F solute at the fcc Cu Σ7 (321)[$\bar{1}$11] STGB, solute in place of Cu, solute density per area 1.05 nm⁻² | r2SCAN + Landauer transport (remark: this method missed its lab check on pure metals' clean boundaries; may not be converged) | increase in resistance-area product over the clean boundary: 0.087 fΩ m² | AR: 0.243 fΩ m² | mean reflection coefficient for electrons: 21.8 % | Landauer conductance per unit cross-sectional area: 0.8951 ×10¹⁵ S/m²
shorted FeCAP made of (001)-oriented Pca21 HfO$_{2}$ and W(110) electrodes, 8 cation planes thick, bcc W strained to fit the film, abrupt single-domain model, polarization counted from cubic fluorite, with 1 O removed for each outermost cation at its top interface, polarized toward the top interface | r2SCAN+rVV10 (remark: not checked against measurements) | out-of-plane electric field E$_{z}$ inside the film (negative if antiparallel to P): -5.4 MV/cm
hydroxylated monoclinic ZrO$_{2}$ ($\bar{1}$11) facet with 4.5 μ-OH groups per nm², C atom (in CH3AlCl; bonded to 3 H and Al) of the adsorbed product of the step O-H* + AlMe2Cl → O-AlMeCl* + CH4, surface coverage 0.75 nm⁻² | PBEsol ΔSCF on r2SCAN+rVV10 geometries (remark: not checked against measurements; the product may have lower forms) | ΔBE(C 1s) vs. C bonded to 3 H and Al in AlMe2Cl(g): -1.71 eV
In-Ga-O in the amorphous phase (In:Ga at. ratio 1:2), Ga atom (bonded to 4 O; 3.07 Å from the defect) at interstitial H (charge +1; as a hydroxyl; nearest metals Ga at 2.4 Å, In at 2.8 Å, Ga at 2.8 Å, In at 3.0 Å and Ga at 3.1 Å) | HSE06 on r2SCAN geometries (remark: such values missed their lab check; a learned potential made the glass) | gallium-71 quadrupolar coupling C_Q: -12.0 MHz
reaction H2* → 2 H* on Si-terminated C54-TiSi2(111) precovered with 10.3 Cl per nm², surface cell area 1.36 nm² | optB88-vdW//rev-vdW-DF2 (remark: the same calculation in rev-vdW-DF2 missed its lab check on clean surfaces' barriers; the surface itself rearranges; the layer rearranges into a lower form than its reference; an adsorbed state may be short-lived; the layer has a lower arrangement that the search missed; the barrier may be far too high, as the path may not begin at the reactant's lowest pose; counts from the reactant's rearranged layer; the top may be too high, as its layer is in a higher form than the reactant's; may include a further rebuilding of the surface) | activation energy from the adsorbed reactant: 0.51 eV
ruthenium monosilicide (RuSi) (space group Pm$\bar{3}$m), La atom occupying a Si lattice site, Δμ$_{i}$ ≤ 0 and vacancy E$_{f}$ ≥ 0 as the only bounds on the rich limits, no limits from other compounds | optB86b-vdW on r2SCAN geometries (remark: not checked against measurements) | La impurity formation energy in the Ru-rich limit, referenced to bulk La: 2.20 eV | La impurity formation energy in the Si-rich limit, referenced to bulk La: 2.80 eV
Ge(100)-(2×1), with one H on each dimer atom, after adsorbing 1.6 O per nm², 1.28 nm² cell | r2SCAN+rVV10 (remark: a rebuilt layer, which a real surface needn't reach; this method missed its lab check on level shifts) | highest occupied state of the slab's upper half relative to the vacuum level: -4.94 eV | LUMO level of the upper half of the slab relative to vacuum: -3.44 eV
beta-gallium sesquioxide (space group C2/m), In-Ca pair (In$_{Ga}$–Ca$_{Ga}$), charge 0, spin 1/2, on the Ga site with 6 O at a mean 2.00 Å and the Ga site with 6 O at a mean 2.00 Å, about C1 symmetry, nucleus: O with 3 Ga at 1.84 to 1.97 Å, 2.79 Å from the atom with the most spin | DD-PBE0 on HSE06 geometries | ¹⁷O A$_{iso}$: -13.0 MHz | anisotropic ¹⁷O hyperfine coupling constant b (A∥ = a + 2b): -10.0 MHz | quadrupolar coupling constant χ of oxygen-17: 4.32 MHz | ∫(ρ↑ − ρ↓) dV over the atom's Voronoi cell: 0.055 electrons
the aqueous cleavage of the Si-Si bond of SiH(SiH3)F-SiH3 (a cluster model of silicon) by water (helped by H3PO4), 3 further explicit waters, etchant at 1 mol/L, associative path | B3LYP-D4/C-PCM (remark: this method missed its lab check) | free energy difference at 25 °C between the two points that fix the ωB97M-V barrier (upper minus lower): 120.3 kJ/mol
alpha-Al2O3 (space group R-3c), N on O's site, net spin 1 μB at charge +2 and 0 μB at charge +1 | r²SCAN (remark: the spin is unsure; such energies were too low in their lab check) | vertical emission energy for radiative electron capture at charge state +2: 5.06 eV | vertical photoionization energy for hole emission from charge state +2: 2.09 eV
uncovered (0001) face of titanium, surface Ti atom (bonded to 9 Ti, and to S of the adsorbate; 0.1 Å below the adsorbate-free surface's top heavy atom) beside reacted EtSH (split into C2H5S (on Ti) and H (on Ti)), surface coverage 0.84 nm⁻² | r2SCAN ΔSCF on r2SCAN+rVV10 geometries (remark: its lab check passed, but had no case like this; other products may be lower) | BE(Ti 2p3/2) relative to the Fermi edge with single-line experimental calibration: 453.49 eV | ΔE$_{B}$(Ti 2p3/2) relative to the substrate line: -0.23 eV | initial-state Ti 2p3/2 chemical shift referenced to the substrate signal: -0.17 eV | Ti 2p3/2 final-state shift vs. the substrate line: -0.06 eV
reaction CoO(EtCp)* → CoO* + (EtCp)* on Co(0001) | rev-vdW-DF2 (remark: the saddle has no imaginary mode on a rigid slab; the barrier may be far too high, as the path may not begin at the reactant's lowest pose) | Co-C bond length in the transition state (breaking bond): 2.81 Å | net Bader charge of the adsorbate at the transition state: -1.08 e | ZPE difference between transition state and initial state: -0.13 eV
gaseous Si(NEtMe)(OMe)2, name: (ethylmethylamido)dimethoxosilicon | G0W0@ωB97X-D3(BJ)//ωB97X-D3(BJ) (remark: not checked against measurements) | ionisation energy of occupied level 1, counted from the highest, degenerate levels grouped: 7.5 eV | ionisation energy of occupied level 2, counted from the highest, degenerate levels grouped: 8.7 eV | ionisation energy of occupied level 3, counted from the highest, degenerate levels grouped: 9.4 eV | ionisation energy of occupied level 4, counted from the highest, degenerate levels grouped: 10.8 eV | ionisation energy of occupied level 5, counted from the highest, degenerate levels grouped: 11.1 eV | ionisation energy of occupied level 6, counted from the highest, degenerate levels grouped: 11.6 eV
vacuum-separated Hf$_{0.5}$Zr$_{0.5}$O$_{2}$ (101) slab containing 8 cation planes and constructed from the non-centrosymmetric orthorhombic structure (space group Pca2_1), polar along c, Hf and Zr alternating plane by plane, strained biaxially to +1.5%, 1 OH⁻ at the positive end and 1 H⁺ at the negative end of the polarization, per 38 Å² cell | r2SCAN+rVV10 (remark: the same calculation in HSE06 missed its lab check; sensitive to the arrangement of H; the k-mesh can miss a band edge) | depth of the bulk valence band maximum below the vacuum level of the positive polar face: 7.44 eV | IE from the bulk valence band edge (P⁻ face): 5.91 eV
2H-MoTe2 (P63/mmc) with Br on 6.25% of the Te sites (1.6×10²¹ cm⁻³), bulk layered crystal, periodic array of neutral dopants, at the undoped r2SCAN+rVV10 lattice, site symmetry m, no spin-orbit coupling | HSE06 on r2SCAN+rVV10 geometries (remark: not checked against measurements; another form is close in energy, and other methods may prefer it) | calculated doped-supercell band gap (filled to empty bands, sampled k-points): 0.672 eV
diamond cubic elemental silicon, Se-Pt pair (Se$_{Si}$–Pt$_{Si}$), net spin moment: 1 μB for charge +1, 2 μB for charge 0 | HISS (remark: the spin is unsure; such barriers missed their lab check, and real ones can be far lower) | nonradiative electron capture barrier in the Marcus approximation, charge state +1 before capture: 0.30 eV | Marcus barrier height for hole trapping at the defect with charge 0: 0.90 eV
P substituting for Mo at the coincidence interface of tetragonal MoSi$_{2}$(110) with Ti-terminated TiN(111), solute at the most compressed of the Mo sites, 0.71 nm² of interface per solute, matching 4:9 surface unit cells, rotated 0.1°, TiN at 0.9% and 0.6% strain | r²SCAN (remark: not checked against measurements; an idealized interface, with no sites tried inside the TiN) | ΔE$_{seg}$ from a substitutional site in bulk MoSi$_{2}$ (negative = attractive): -0.50 eV
w-AlN(0001) capacitor (Pt(111) electrodes, shorted, V = 0), 8 cation planes thick, fcc Pt strained to fit the film, single domain, with 1/3 F added for each outermost cation at its top interface, polarized toward the top interface | TASK on r2SCAN+rVV10 geometries (remark: not checked against measurements; an electrode reconstructed; an electrode reconstructed in the reference capacitor) | change in electron barrier height at the top interface relative to the stoichiometric interface: -0.69 eV
uncoated NiAl(110) substrate, ordered monolayer of the sulfonic acid C12H26O3S (R-SO3H → RSO3* + ½ H2, R = dodecyl) | BEEF-vdW on rev-vdW-DF2 geometries (remark: not checked against measurements; a small difference, which magnifies errors) | reaction energy per additional molecule as coverage goes from 3.46 to 4.33 nm⁻² (negative if favourable): -2.2 eV
a-Zn$_{2}$SiO$_{4}$, reaction Si-O + NH3 → Si-NH2 + H-O of one molecule with one Si-O bond, one typical bond, r(Si–O) = 1.64 Å, CN(attacked Si) = 4 O, CN(leaving O) = 1 Si + 2 Zn, θ at O = 121°, 125° relative to the bond | PBE0-D3(BJ) on r2SCAN+rVV10 geometries (remark: a learned potential made the glass) | calculated Γ-point band gap of the cell before the molecule is introduced: 4.85 eV | calculated zone-center band gap of the supercell with the intact molecule next to the reaction site: 4.89 eV | calculated Γ-point band gap of the product supercell: 4.94 eV
rutile titanium(IV) oxide (space group P4$_{2}$/mnm), Ta atom occupying a Ti lattice site, charge 0, spin 1/2, about C2v symmetry, nucleus: Ta with 6 O at 1.96 to 1.99 Å, part of the defect, 8.86 Å from the atom with the most spin | HSE06 (remark: transition-metal guests' couplings missed their lab check; the defect's images may have set the spin's place; the PAW potential made test molecules' isotropic parts too large; the isotropic part lacks core polarization; in a test radical the isotropic part was over 25% off the all-electron value) | Fermi contact term of the ¹⁸¹Ta hyperfine coupling: 1.86 MHz
acidic Ge–O hydrolysis (cluster: Ge(OH)$_{3}$-OGe(OH)$_{3}$, model for: GeO$_{2}$, etchant: aq. H$_{3}$O⁺), extra explicit waters: 6, etchant: 1 M, mechanism: associative | r2SCAN-D4/SMD//B3LYP-D4 (remark: this method missed its lab check; probably too high, as the hydronium must stay beside the bond) | free energy of activation ΔG$_{act}$ (25 °C, max. rise from reactants or any prior minimum): 34.3 kJ/mol | log10 of the Eyring rate constant per bond (s⁻¹) at 25 °C and 1 M etchant: 6.8
wurtzite zinc monoxide, Co atom occupying a Zn lattice site, 1×10^20 uncharged defects per cm³, each with 3 unpaired electrons | HSE06 (partly with r2SCAN force constants) + T-matrix and Boltzmann transport (remark: the same calculation in r2SCAN missed its lab check; leaves out scattering by the defect's spin or reorientation; the change in the bonds probably reaches beyond the atoms calculated; the longest shear waves are probably too slow) | mean inverse phonon lifetime at 0.5 THz from defect-induced force-constant changes alone: 0.00046 ns⁻¹ | mean inverse phonon lifetime at 1 THz from defect-induced force-constant changes alone: 0.0056 ns⁻¹
a-In–Ga–Zn–O with cation ratio In:Ga:Zn = 2:1:3, Zn atom (bonded to 5 O; 3.33 Å from the defect) at an O vacancy holding one H (charge -1; as H on metal; the missing O was bonded to 1 In and 2 Zn; nearest metals Zn at 1.2 Å, In at 1.8 Å, Zn at 2.0 Å, Zn at 3.2 Å and Zn at 3.3 Å) | HSE06 on r2SCAN geometries (remark: such values missed their lab check; a learned potential made the glass; it may ionize in a larger cell; metals trap two of the electrons, and in HSE06 such forms are almost never as stable as charge +1) | C_Q (e²qQ/h) of ⁶⁷Zn: -5.1 MHz
silicon-doped wurtzite Al$_{0.75}$Sc$_{0.25}$N (6.25% of the cation sites) with 2.08% compensating cation vacancies, (0001) film, +2% biaxial strain, Al$_{32}$Sc$_{12}$Si$_{3}$N$_{48}$ SQS cell, homogeneous polarization switching via the h-BN-like structure | HSE06 on r2SCAN+rVV10 geometries | calculated band gap (at the transition state): 3.05 eV
unsupported 6-cation-layer slab model of the rutile (P42/mnm) GeO$_{2}$ (101) surface, 2×1 lateral supercell (A = 46 Å²), top and bottom surfaces each carrying 2 HF | r2SCAN+rVV10 (remark: not checked against measurements) | average Bader charge on the cations of cation plane 1, counting inwards from the surface (mean of the two sides): 2.55 e | average Bader charge on the cations of cation plane 2, counting inwards from the surface (mean of the two sides): 2.59 e | average Bader charge on the cations of cation plane 3, counting inwards from the surface (mean of the two sides): 2.59 e
Mo(acac)3 adsorbed on Mo(110) precovered with 3.4 C2H5 per nm², 1.75 nm² cell, acac: acetylacetonate | rev-vdW-DF2 (remark: this method missed its lab check on clean surfaces) | ΔE$_{ads}$ (negative for stable adsorption): -3.86 eV | weakening of adsorption relative to the clean surface (positive if weaker): 2.97 eV
wurtzite GaN (space group P63mc), Ir on Ga's site, charge +1, spin 1/2, about Cs symmetry, nucleus: Ga with 4 N at 1.93 to 1.99 Å, 3.19 Å from the atom with the most spin, mean of 2 alike | DD-PBE0 on HSE06 geometries | C$_{Q}$(⁶⁹Ga): 13.8 MHz | ∫(ρ↑ − ρ↓) dV over the atom's Voronoi cell: 0.000 electrons
hydrogenated amorphous SiC with 42 atomic percent hydrogen (simulated as Si$_{40}$C$_{44}$H$_{60}$), reaction Si-C + HBr → Si-Br + H-C of one molecule with one Si-C bond, at one 1.9 Å bond picked for a low transition state, with the attacked Si bonded to 4 C, and the leaving C to 4 Si at angles of 84°, 104° and 136° to the bond, with the molecule beside it, before it reacts | r2SCAN+rVV10 (remark: the glass is a bond-switching model; the molecule is no longer intact at the start) | distance of the departing carbon atom from the attacked silicon atom: 2.05 Å | distance between the attacked Si and the Br of the molecule: 3.55 Å | distance between the attacking molecule's bromine and the transferring hydrogen: 2.17 Å | separation between the departing carbon and the hydrogen being transferred: 1.17 Å
tetragonal SrTiO3 (space group I4/mcm), Os on Ti's site, charge +2, spin 1, about C1 symmetry, nucleus: O with 1 Os at 1.88 Å, 1 Ti at 2.12 Å and 2 Sr at 2.71 to 2.79 Å, 1.88 Å from the atom with the most spin, mean of 2 alike | HSE06 (remark: some of the distortion may be the host's own) | smallest-magnitude principal value of the ¹⁷O hyperfine tensor: 4.53 MHz | ¹⁷O HFC principal value A$_{ii}$ (second largest in magnitude): 7.41 MHz | ¹⁷O principal hyperfine coupling constant (largest in magnitude): -20.4 MHz | core contribution to the ¹⁷O Fermi contact term: 5.55 MHz
the second transition state in the aqueous oxidation of the Si-Si bond of Si(OH)3-Si(SiH3)(GeH3)2 (a cluster model of SiGe) by peracetic acid, 3 further explicit waters, etchant at 1 mol/L, multistep oxidation; at this point: H transfer | B3LYP-D4/C-PCM | Si(central)–Si(leaving) bond length: 2.368 Å | imaginary frequency magnitude: 567 1/cm
zircon-type hafnium(IV) silicate, F-B pair (F$_{O}$–B$_{Si}$), most favourable atomic arrangement for each defect charge | HSEsol (remark: the pair may not be bound; not checked against measurements) | (0/−2) level relative to the valence band maximum: 6.54 eV | pressure dependence of the (0/-2) level above E$_{V}$, d(E$_{T}$ − E$_{V}$)/dP: 13 meV/GPa | linear pressure coefficient of E$_{CBM}$ − ε(0/-2): 9 meV/GPa